Calculated properties

| Formula | System | Method | Remark | Specific resistance added to the clean boundary's [fΩ m²] | Specific resistance [fΩ m²] | Mean electron reflection probability [%] | Landauer conductance per area [×10¹⁵ S/m²] |
|---|---|---|---|---|---|---|---|
| C at the Σ5 (210)[001] symmetric tilt grain boundary in fcc Rh | interstitial, 1.24 solute atoms per nm² | PBEsol + Landauer transport | the same calculation in r2SCAN missed its lab check on pure metals' clean boundaries | 0.020 | 0.338 | 44.2 | 1.306 |
| F-decorated Σ9 (221)[1-10] symmetric tilt grain boundary in fcc Cu | substituting for Cu, 1.3 solute atoms per nm² | r2SCAN + Landauer transport | this method missed its lab check on pure metals' clean boundaries | 0.134 | 0.382 | 30.4 | 0.7939 |